{"compound": "P at the Σ7 (321)[-111] symmetric tilt grain boundary in bcc W", "system": "interstitial, 2.66 solute atoms per nm²", "method": "r2SCAN meta-GGA", "smallest distance between an phosphorus atom and any tungsten atom [Å]": 2.33, "net atomic charge of the P solute from Bader analysis [e]": -1.23, "expansion normal to the boundary relative to the clean boundary [Å]": 0.29}